DFT results

rev-vdW-DF2 gives oxygen-assisted abstraction Ru(CH2CHCHCH2)(CO)3* + O* → Ru(CH2CHCHCH)(CO)3* + OH* on Ru(0001) precovered with 10.1 O per nm² (lateral cell area: 1.59 nm²) (remark: this method missed its lab check on clean surfaces' barriers; a ligand is bound by another atom than usual) an activation energy Ea (reference: reactants adsorbed separately) of 1.72 eV.

RPBE//rev-vdW-DF2 predicts that the reaction Ir(CH2CHCH2)2* + O* → Ir(CH2CHCH2)* + CH2CH(CH2)O* on Ir(100) (remark: only an estimate, as no saddle converged) has an activation energy Ea (reference: reactants adsorbed separately) of 2.81 eV.

optB88-vdW//rev-vdW-DF2 gives NiCl2* + Si* → NiCl* + SiCl* on Si-terminated NiSi2(111) with a Si precoverage of 15.6 per nm² (lateral cell area: 1.15 nm²) (remark: the same calculation in rev-vdW-DF2 missed its lab check on clean surfaces' barriers; an adsorbed state may be short-lived; it may split as it lands; the surface itself rearranges; a lower path, on which other bonds change too, may exist; the path may rise further; only an estimate, as no saddle converged) an activation energy Ea (reference: reactants adsorbed separately) of 0.64 eV.

rev-vdW-DF2 predicts that the reaction MoCp2* + H* → Mo(Cp)* + CpH* on Si-terminated hexagonal MoSi2(10-11) (remark: this method missed its lab check; the surface itself rearranges; the path may rise further; only an estimate, as no saddle converged) has an activation energy Ea (reference: reactants adsorbed separately) of 1.48 eV.